Simulation summary

- SiHMe3 adsorbed on bare Mo(110), coverage 0.89 per nm², intact: r2SCAN+rVV10 (remark: at best metastable, as a reacted form is lower in r2SCAN+rVV10) shortest interfacial H-Mo bond, adsorbate H to substrate Mo 2.31 Å, largest Δd(C-H) on adsorption 0.022 Å